First-principles data

formula	space group	case	functional	remark	energy of substitution [eV]
Si5Ge4Sn	Imm2	Sb substituting for Ge (next to 4 Ge), 1 in 20	PBEsol	doubtful: it includes the strain energy of another functional's geometry	0.79
BiSb3Te6	-	I substituting for Te (site 2 of 6) in a sheet, 1 in 12	PW91	doubtful: it includes the strain energy of another functional's geometry	0.13